When a nitrogen atom occupying an oxygen lattice site (N_O) (next to 1 Se and 2 V) in triclinic H₂VSeO₅ (No. 2) (1 in 20) is calculated with rVV10, the substitutional energy is 2.97 eV.
We ran DFT (PBEsol) on an arsenic atom occupying an aluminum lattice site (As_Al) (13-fold site) in cubic Ti-Ir-Al compound Ti₆Ir₇Al₁₆ (No. 225) (1 in 16) and found that its substitutional energy is 1.26 eV.
When an aluminum atom occupying a gallium lattice site (Al_Ga) (site 3 of 4) in hexagonal Ga₄SeS₃ (No. 187) (1 in 32) is calculated with DFT-LDA (remark: doubtful: it includes the strain energy of another functional's geometry), the substitutional energy is -0.53 eV.
When a tin atom occupying a zirconium lattice site (Sn_Zr) in monoclinic ZrTi₂TaN₄ (zirconium titanium tantalum nitride) (No. 10) (1 in 4) is calculated with r2SCAN meta-GGA, the substitutional energy is 6.48 eV.